Simulation summary

ScPd2In7 (I4/mmm) was studied in PBEsol, where its elastic constant C33 equals 123.6 GPa, its elastic constant C44 equals 32.32 GPa, its Poisson's ratio (Hill average) equals 0.325, its longitudinal speed of sound in a polycrystal equals 3.879 km/s, its transverse speed of sound in a polycrystal equals 1.976 km/s and its elastic Debye temperature equals 236.5 K. Within PET-MAD-S 1.6 (machine-learned potential), Ge substituting for Pb (site 3 of 3) in Pb3Sn2S4Se (C2) (1 in 15) is found to have a substitution energy of 0.87 eV. BaSrTiRuO6 (F-43m) was studied in HSE03, where its volume equals 12.3 Å³ per atom. La4Hf2TiO12 (R-3) was studied in MACE-MPA-0 (machine-learned potential), where its elastic Debye temperature equals 437.3 K. Neutral V_Ba in BaNbAs (P4/nmm) (supercell of 24 atoms) was studied in HSE06, where its density of states within about 0.4 eV of the Fermi level equals 0.357 states/eV per atom. A (010) slab of SrZn2InGa (Imm2) (8.7 Å thick film) was studied in r2SCAN+D4, where its surface energy equals 0.99 J/m². Within rev-vdW-DF2, a free-standing 2D crystal of NbTeSeI2 (C2/m) (1L) is found to have a formation energy of -0.60 eV per atom. Within r2SCAN+SOC, a (110) slab of Ca4Au5In (P4/mmm) (10.1 Å thick film) (remark: doubtful: it includes the strain energy of another functional's geometry) is found to have a surface energy of 0.65 J/m².